Calculated properties

1. Ga_Si near the interface of the Si3N4-capped polar faces of Al0.25Ga0.75N, 2.8 Å into the amorphous Si3N4 from interface 2, the N face, (000-1), of Al0.25Ga0.75N against Si3N4, at a site bonded to 4 N: HISS (remark: one site in one model; a metastable level in HSE06; involves a charge at which the stack's own anions bond to each other; not converged with the cell's size; the same calculation in HSE06 missed its lab check) thermodynamic charge transition level ε(+1/0) referenced to the Al0.25Ga0.75N valence band maximum 2.58 eV
2. Al vacancy near the SiO2/Al0.25Ga0.75N interface, polar faces of Al0.25Ga0.75N, Al0.25Ga0.75N side of interface 1 (metal face (0001), against SiO2), 5.8 Å deep, coordinated by 4 N: HSE (remark: one site in one model; a metastable level; the defect moves or rebonds away from this site; not converged with the cell's size; an unsure charge correction; this method missed its lab check) thermodynamic charge transition level ε(+3/+2) referenced to the Al0.25Ga0.75N valence band maximum 1.34 eV, conduction band minimum of Al0.25Ga0.75N minus the (+3/+2) charge transition level 2.38 eV, (+3/+2) charge transition level above the VBM of amorphous SiO2 2.23 eV, (+3/+2) charge transition level below the CBM of amorphous SiO2 5.24 eV